With DFT (PBEsol), we obtain for the (100) surface plane of YRuZn2 [I4/mmm, No. 139] (thickness t = 4.0 Å) a surface energy of 1.22 J/m².
With PET-MAD-S 1.6 (machine-learned potential), we obtain for the (100) surface plane of CaAu4Cd2 [I4/mmm, No. 139] (thickness t = 3.5 Å) a surface energy of 1.06 J/m².
Calculations on the (001) surface plane of arsenopyrite-type FeAsSe (thickness t = 10.8 Å) with MACE-MPA-0 (machine-learned potential) (remark: doubtful: the cells may differ in a second way, such as a distortion that only some of them made, so their differences needn't come from the stated change) yield a surface energy of 1.00 J/m².
With SevenNet-l3i5 (machine-learned potential), we obtain for the (110) surface of GaNbO4 [I41md] (7.0 Å film) a surface energy of 0.75 J/m².
With DFT (PBEsol), we obtain for the (001) surface plane of KGeTe3 [P-1, No. 2] (thickness t = 13.0 Å) a surface energy of 0.23 J/m².
Calculations on the (001) surface plane of Ti2Rh3 [I4/mmm, No. 139] (thickness t = 7.5 Å) with DFT (r2SCAN) yield a surface energy of 1.78 J/m².
Calculations on the (010) surface of MnFe3Co2 [Cmmm] (6.0 Å film) with hybrid DFT (HSE06) (remark: doubtful: it includes the strain energy of another functional's geometry) yield a surface energy of 2.77 J/m².
With DFT (r2SCAN), we obtain for the (010) surface of VCr [Cmmm] (6.2 Å film) a surface energy of 3.07 J/m².
With DFT (PBEsol), we obtain for the (101) surface plane of Ti5Ga3 [I4/mcm, No. 140] (thickness t = 11.1 Å) a surface energy of 2.03 J/m².
With PET-OMat-S (machine-learned potential), we obtain for the (010) surface plane of SnGe3Se3Te [Cm, No. 8] (thickness t = 10.1 Å) a surface energy of 0.30 J/m².
Calculations on the (110) surface plane of Mn2As (dimanganese arsenide) [F-43m, No. 216] (thickness t = 5.8 Å) with mBEEF (remark: doubtful: it includes the strain energy of another functional's geometry) yield a surface energy of 1.03 J/m².
Calculations on the (111) surface of antifluorite Mg2Ge [Fm-3m] (3.7 Å film) with PBEsol+D3(BJ) (remark: doubtful: it includes the strain energy of another functional's geometry) yield a surface energy of 0.93 J/m².
With DFT (LDA), we obtain for the (110) surface of RuIr [I41/amd] (6.7 Å film) (remark: doubtful: it includes the strain energy of another functional's geometry) a surface energy of 3.83 J/m².
Calculations on the (100) surface plane of GaAlBAs3 [Imm2, No. 44] (thickness t = 9.4 Å) with r²SCAN+D3(BJ) yield a surface energy of 0.93 J/m².
With DFT (r2SCAN), we obtain for the (100) surface of La2PtPd2 [Immm] (12.4 Å film) a surface energy of 1.20 J/m².
With MACE-MPA-0 (machine-learned potential), we obtain for the (110) surface plane of CdSn4Te5 [I4, No. 79] (thickness t = 20.9 Å) a surface energy of 0.19 J/m².